Calculated properties

When yttrium tungstate (Y2W3O12) (space group P-1, No. 2) (temperature: 300) is calculated with r2SCAN, the lattice thermal conductivity along c at 300 K by the Boltzmann equation in r2SCAN is 1.39 W/(m K).